Simulation summary

HSE06 on r2SCAN geometries run on amorphous Ga2O3, Ga atom (with a share of the trapped electrons; neighbours O at 1.92, 1.95 and 1.97 Å; H at 1.95 Å; nearest metal Ga at 2.48 Å; 1.46 Å from the defect) at an O vacancy holding one H (charge -1; as H on metal; the missing O was bonded to 3 Ga; nearest metals Ga at 1.5 Å, Ga at 1.8 Å, Ga at 2.2 Å, Ga at 3.3 Å and Ga at 3.4 Å) (remark: such values missed their lab check; a learned potential made the glass; metals trap two of the electrons) finished: ⁷¹Ga NMR quadrupolar coupling parameter C_Q = -24.4 MHz, asymmetry parameter η of the electric field gradient tensor = 0.44
LAK on r2SCAN geometries run on amorphous In-Ga oxide (In:Ga = 1:5), Ga atom (bonded to 4 O; 3.62 Å from the defect) at an O vacancy holding one H (charge +1; as H on metal; the missing O was bonded to 4 Ga; nearest metals Ga at 1.9 Å, Ga at 2.2 Å, Ga at 2.3 Å, Ga at 2.5 Å and Ga at 3.3 Å) (remark: such values missed their lab check; a learned potential made the glass) finished: ⁷¹Ga NMR quadrupolar coupling parameter C_Q = 18.3 MHz
r2SCAN run on amorphous gallium zinc oxide with an atomic Ga:Zn ratio of 2:1, Ga atom (bonded to 5 O; 3.87 Å from the defect) at an O vacancy with one H 3.5 Å away (charge -1; as H on metal; the missing O was bonded to 2 Ga and 1 Zn; the metals nearest to the vacant site are Ga at 1.3 Å, Ga at 1.8 Å, Zn at 2.1 Å, Ga at 3.2 Å and Ga at 3.5 Å) (remark: such values missed their lab check; a learned potential made the glass; metals trap two of the electrons) finished: ⁷¹Ga NMR quadrupolar coupling parameter C_Q = 20.5 MHz, asymmetry parameter η of the electric field gradient tensor = 0.39
LAK on r2SCAN geometries run on amorphous indium gallium oxide with an atomic In:Ga ratio of 1:2, Ga atom (bonded to 5 O; 3.49 Å from the defect) at an O vacancy holding one H (charge +1; as H on metal; the missing O was bonded to 3 Ga; nearest metals Ga at 1.6 Å, Ga at 2.8 Å, Ga at 2.9 Å, In at 3.1 Å and Ga at 3.5 Å) (remark: such values missed their lab check; a learned potential made the glass) finished: ⁷¹Ga NMR quadrupolar coupling parameter C_Q = 17.8 MHz
HSE06 on r2SCAN geometries run on amorphous gallium zinc oxide with an atomic Ga:Zn ratio of 5:1, Ga atom (bonded to 4 O; 3.65 Å from the defect) at interstitial H (charge +1; as a hydroxyl; nearest metals Ga at 2.3 Å, Zn at 2.3 Å, Ga at 2.7 Å, Ga at 3.0 Å and Ga at 3.6 Å) (remark: such values missed their lab check; a learned potential made the glass; the sign means little, as η is near 1) finished: ⁷¹Ga NMR quadrupolar coupling parameter C_Q = 21.0 MHz
LAK on r2SCAN geometries run on In-Ga-Zn oxide (amorphous, 1:4:1 metal atomic ratio), Ga atom (neighbours O at 1.82, 1.82, 1.89 and 1.93 Å; nearest metal Ga at 2.99 Å; 2.37 Å from the defect) at interstitial H (charge +1; as a hydroxyl; nearest metals Ga at 2.3 Å, Ga at 2.4 Å, Ga at 2.7 Å, Ga at 3.0 Å and Ga at 3.0 Å) (remark: such values missed their lab check; a learned potential made the glass) finished: ⁷¹Ga NMR quadrupolar coupling parameter C_Q = -19.4 MHz, asymmetry parameter η of the electric field gradient tensor = 0.51
r2SCAN run on In-Ga-Zn oxide (amorphous, 3:2:1 metal atomic ratio), Ga atom (bonded to 4 O; 3.66 Å from the defect) at interstitial H (charge +1; as a hydroxyl; nearest metals Zn at 2.4 Å, Ga at 2.5 Å, Zn at 2.5 Å, In at 2.9 Å and In at 3.1 Å) (remark: such values missed their lab check; a learned potential made the glass; the sign means little, as η is near 1) finished: ⁷¹Ga NMR quadrupolar coupling parameter C_Q = 10.5 MHz, asymmetry parameter η of the electric field gradient tensor = 0.99